First-principles data

Within PBE, ZnCuAs (space group F-43m) ((001) plane strained biaxially by +2%) is found to have a density of states within about 0.2 eV of the Fermi energy of 0.120 states/eV per atom, a ΔE vs. the undeformed cell of 2.704 meV/atom and a ⟨σ∥⟩ (tension positive) of 1.093 GPa.